DFT results

Formula  Space group  System  Theory  Remark  Result
cubic ScZr3N4  Pm-3m  -  PBEsol  -  ΔE_f -2.0 eV atom⁻¹
spinel ZnSc2Se4  -  (100) face  r2SCAN  may be polar  γ_surf 0.6 J/m^2